DFT results

ensemble Monte Carlo (on r2SCAN's valleys corrected by HSE06) run on ordered Cd0.25Zn0.75S in P-43m, cubic, bands: hse06, direction: fastest, kelvin: 300, field: 100, length: 50 finished: peak electron drift velocity = 1.92 10⁷ cm/s, field E at which electron vd reaches 90% of v_max = 55 kV/cm, field E_peak of maximum electron drift velocity = 70 kV/cm, electron drift velocity reduction from E_peak to 2E_peak = 35 %, electron vd (100 kV/cm) = 1.60 10⁷ cm/s, average energy per electron in an electric field of 100 kV/cm = 0.907 eV
ensemble Monte Carlo (on r2SCAN's valleys corrected by HSE06) run on ZnSbO2Cl in P21/m, monoclinic, bands: hse06, direction: fastest, kelvin: 300, field: 100, length: 50 finished: peak electron drift velocity = 1.07 10⁷ cm/s, field E at which electron vd reaches 90% of v_max = 390 kV/cm, field E_peak of maximum electron drift velocity = 570 kV/cm, electron drift velocity reduction from E_peak to 2E_peak = 28 %, electron vd (100 kV/cm) = 0.39 10⁷ cm/s, average energy per electron in an electric field of 100 kV/cm = 0.045 eV